DFT results

* α-cristobalite SiO2(101) with surface densities of 2.4 × 10^14 cm⁻² OSiMe3 and 2.4 × 10^14 cm⁻² OH, etch step (*O)Si(CH3)3 + HF(g) + HF(g) → *OH + HF(g) + SiF(CH3)3(g) (HF breaking the last Si-O back bond, with a second HF as the proton's relay), A = 1.63 nm² per surface cell: ωB97M-V//r²SCAN+rVV10 (remark: not checked against measurements) total adsorption energy of both molecules before reaction, negative if bound -1.22 eV, reaction energy at infinite separation of both reactants and products -0.31 eV, energy change from the separated reactants to the products as adsorbed, desorption not included -1.12 eV, co-desorption energy of the two gaseous products 0.80 eV